Relaxed structures from a DFT study of Pt on Co's site at the basal ⟨a⟩ edge dislocation in Co (P63/mmc)

They can include metastable forms and reference structures, such as a clean host or a free molecule. Learned potentials proposed many of the starting structures, and made any amorphous part.

The defect in the perfect supercell (Co255Pt, net moment 422 μB), relaxed in RPBE with the first 22 atoms held:
256
Lattice="20.1267 0 0 10.0633 16.312 0 0 0 8.7151" pbc="T T T"
Co 8.805 6.117 0.726
Co 11.321 6.117 0.726
Co 18.869 10.195 0.726
Co 21.385 10.195 0.726
Co 10.063 0 1.453
Co 10.063 4.078 1.453
Co 20.127 12.234 1.453
Co 10.063 2.039 2.905
Co 10.063 6.117 2.905
Co 20.127 10.195 2.905
Co 20.126 14.273 2.905
Co 8.805 6.117 5.084
Co 11.321 6.117 5.084
Co 18.869 10.195 5.084
Co 21.385 10.195 5.084
Co 10.063 0 5.81
Co 10.063 4.078 5.81
Co 20.127 12.234 5.81
Co 10.063 2.039 7.263
Co 10.063 6.117 7.263
Co 20.127 10.195 7.263
Co 20.126 14.273 7.263
Co 3.789 2.046 0.726
Co 6.298 2.041 0.726
Co 8.808 2.04 0.726
Co 11.319 2.04 0.726
Co 13.83 2.041 0.726
Co 16.339 2.045 0.726
Co 1.29 2.086 0.714
Co 18.838 2.084 0.714
Co 3.777 6.122 0.726
Co 6.291 6.118 0.727
Co 13.836 6.117 0.727
Co 16.35 6.121 0.726
Co 18.867 6.122 0.727
Co 21.387 6.123 0.727
Co 6.287 10.191 0.726
Co 8.804 10.19 0.727
Co 11.324 10.19 0.727
Co 13.84 10.191 0.726
Co 16.354 10.195 0.727
Co 23.9 10.195 0.727
Co 11.353 14.227 0.713
Co 28.902 14.229 0.714
Co 13.853 14.267 0.726
Co 16.362 14.271 0.726
Co 18.872 14.272 0.726
Co 21.383 14.272 0.726
Co 23.893 14.271 0.726
Co 26.403 14.267 0.726
Co 2.575 -0.001 1.446
Co 17.552 0 1.446
Pt 0.001 0 1.452
Co 5.053 0 1.452
Co 7.556 0 1.453
Co 12.57 0 1.453
Co 15.073 0 1.452
Co 2.522 4.086 1.455
Co 5.035 4.081 1.452
Co 7.549 4.079 1.452
Co 12.576 4.079 1.452
Co 15.089 4.081 1.452
Co 17.602 4.086 1.455
Co 20.125 4.094 1.452
Co 5.03 8.156 1.453
Co 7.545 8.154 1.452
Co 10.062 8.156 1.452
Co 12.578 8.154 1.452
Co 15.093 8.156 1.453
Co 17.609 8.158 1.452
Co 20.125 8.156 1.452
Co 22.641 8.158 1.452
Co 10.062 12.217 1.452
Co 12.585 12.225 1.455
Co 15.099 12.231 1.452
Co 17.612 12.233 1.452
Co 22.64 12.233 1.452
Co 25.153 12.231 1.452
Co 27.666 12.226 1.455
Co 2.527 2.044 2.91
Co 5.039 2.041 2.905
Co 7.552 2.04 2.905
Co 12.575 2.04 2.905
Co 15.089 2.04 2.905
Co 17.601 2.043 2.91
Co 20.127 2.084 2.941
Co 5.033 6.118 2.906
Co 7.548 6.117 2.905
Co 12.579 6.117 2.905
Co 15.095 6.118 2.906
Co 17.61 6.124 2.907
Co 20.127 6.122 2.909
Co 22.644 6.124 2.907
Co 7.547 10.189 2.907
Co 10.064 10.19 2.909
Co 12.581 10.188 2.907
Co 15.096 10.194 2.906
Co 17.612 10.196 2.905
Co 22.642 10.196 2.905
Co 25.158 10.194 2.906
Co 10.064 14.23 2.942
Co 12.591 14.269 2.91
Co 15.102 14.272 2.905
Co 17.615 14.272 2.905
Co 22.639 14.272 2.905
Co 25.152 14.272 2.905
Co 27.664 14.269 2.911
Co 3.788 0 3.631
Co 6.297 0 3.631
Co 8.807 0 3.632
Co 11.318 0 3.632
Co 13.827 0 3.631
Co 16.337 0 3.631
Co 3.776 4.081 3.631
Co 6.291 4.079 3.631
Co 8.805 4.078 3.631
Co 11.319 4.078 3.631
Co 13.833 4.078 3.631
Co 16.348 4.081 3.631
Co 18.862 4.085 3.634
Co 21.389 4.086 3.634
Co 6.287 8.154 3.631
Co 8.803 8.154 3.631
Co 11.32 8.153 3.63
Co 13.836 8.154 3.631
Co 16.351 8.158 3.631
Co 18.867 8.158 3.63
Co 21.384 8.158 3.631
Co 23.899 8.158 3.631
Co 8.798 12.226 3.634
Co 11.326 12.226 3.634
Co 13.84 12.231 3.631
Co 16.354 12.233 3.631
Co 18.869 12.233 3.631
Co 21.383 12.233 3.631
Co 23.897 12.233 3.631
Co 26.411 12.231 3.631
Co 1.283 -0.001 3.68
Co 18.843 -0.001 3.679
Co 1.265 2.046 5.095
Co 3.782 2.041 5.084
Co 6.295 2.04 5.084
Co 8.808 2.04 5.084
Co 11.32 2.04 5.083
Co 13.833 2.04 5.083
Co 16.346 2.041 5.084
Co 18.864 2.046 5.095
Co 3.775 6.12 5.084
Co 6.29 6.117 5.084
Co 13.836 6.117 5.084
Co 16.352 6.12 5.084
Co 18.869 6.123 5.087
Co 21.385 6.123 5.087
Co 6.289 10.193 5.084
Co 8.805 10.19 5.087
Co 11.322 10.19 5.087
Co 13.839 10.193 5.084
Co 16.354 10.195 5.084
Co 23.9 10.195 5.084
Co 8.8 14.267 5.096
Co 11.328 14.267 5.095
Co 13.845 14.271 5.084
Co 16.359 14.272 5.084
Co 18.871 14.272 5.084
Co 21.383 14.272 5.083
Co 23.896 14.272 5.083
Co 26.41 14.271 5.084
Co -0.001 0 5.814
Co 2.534 0 5.809
Co 5.042 0 5.808
Co 7.552 0 5.81
Co 12.573 0 5.809
Co 15.083 0 5.808
Co 17.59 0 5.81
Co 2.519 4.084 5.809
Co 5.033 4.079 5.809
Co 7.548 4.078 5.81
Co 12.576 4.079 5.809
Co 15.091 4.079 5.809
Co 17.605 4.084 5.809
Co 20.125 4.084 5.809
Co 5.03 8.156 5.81
Co 7.545 8.154 5.809
Co 10.062 8.153 5.809
Co 12.578 8.153 5.809
Co 15.093 8.156 5.81
Co 17.608 8.158 5.809
Co 20.125 8.158 5.809
Co 22.642 8.158 5.809
Co 7.542 12.228 5.809
Co 10.062 12.227 5.809
Co 12.582 12.228 5.809
Co 15.097 12.232 5.809
Co 17.612 12.233 5.809
Co 22.64 12.233 5.809
Co 25.155 12.233 5.809
Co 2.529 2.046 7.26
Co 5.04 2.042 7.262
Co 7.552 2.04 7.262
Co 12.575 2.04 7.262
Co 15.088 2.041 7.262
Co 17.6 2.046 7.261
Co 20.127 2.045 7.261
Co 5.034 6.118 7.263
Co 7.548 6.117 7.263
Co 12.579 6.116 7.263
Co 15.094 6.118 7.263
Co 17.608 6.122 7.263
Co 20.127 6.124 7.265
Co 22.646 6.123 7.263
Co 7.545 10.19 7.263
Co 10.064 10.188 7.264
Co 12.582 10.19 7.263
Co 15.097 10.194 7.263
Co 17.612 10.196 7.263
Co 22.642 10.196 7.263
Co 25.157 10.194 7.262
Co 10.064 14.267 7.261
Co 12.592 14.266 7.261
Co 15.103 14.27 7.262
Co 17.616 14.272 7.262
Co 22.639 14.272 7.262
Co 25.151 14.271 7.262
Co 27.663 14.266 7.261
Co 1.295 -0.001 7.947
Co 18.829 -0.001 7.949
Co 3.793 0 7.985
Co 6.299 0 7.988
Co 8.807 0 7.989
Co 11.317 0 7.989
Co 13.826 0 7.988
Co 16.332 0 7.986
Co 3.776 4.083 7.989
Co 6.291 4.08 7.988
Co 8.805 4.079 7.989
Co 11.319 4.079 7.988
Co 13.833 4.079 7.988
Co 16.348 4.083 7.988
Co 18.865 4.087 7.983
Co 21.385 4.087 7.983
Co 6.288 8.155 7.988
Co 8.804 8.154 7.988
Co 11.32 8.153 7.988
Co 13.836 8.155 7.988
Co 16.351 8.157 7.988
Co 18.867 8.158 7.988
Co 21.383 8.158 7.988
Co 23.899 8.157 7.988
Co 8.802 12.225 7.983
Co 11.322 12.225 7.983
Co 13.839 12.228 7.988
Co 16.354 12.232 7.988
Co 18.869 12.233 7.989
Co 21.383 12.233 7.989
Co 23.897 12.232 7.988
Co 26.412 12.229 7.989
